Simulation summary

Q: What does ωB97X-D3(BJ) give for gaseous NbI4⁺ (singlet, cation of: niobium tetraiodide)?
A: The Nb(center)–I(ligand) distance is 2.514 Å, the smallest I–Nb–I valence angle is 109 ° and the largest ∠I–Nb–I is 110 °.

Q: What does ωB97X-D3(BJ) give for the gas-phase ligand exchange NbI5 + Zn(C2H5)2 → Nb(C2H5)I4 + Zn(C2H5)I?
A: The Nb–I bond distance (reacting bond, first reactant) is 2.60 Å, the Mayer bond order of the first reactant's reacting niobium–iodine bond is 1.27, the Hirshfeld atomic charge on niobium in reactant 1 is 0.46 e, the Zn–C bond length (reacting bond, second reactant) is 1.96 Å, the Zn–C Mayer bond order in the second reactant (reacting bond) is 0.97 and the Hirshfeld charge on Zn in the second reactant is 0.48 e.